Calculated properties

| compound | system | theory | mean bond length from Ga to the ligand's thiol S [Å] | d_avg(Ga–OH₂) [angstrom] | number of H-bonds donated to outer-shell waters | number of H-bonds accepted from outer-shell waters |
|---|---|---|---|---|---|---|
| [Ga(CH₃S)(H₂O)₅]²⁺(aq) | octahedral, singlet, ligand bound by 1 thiol S; ligand, in any protonation state: methanethiolate | B3LYP-D4/C-PCM with 12 explicit outer waters | 2.315 | 2.047 | 9 | 2 |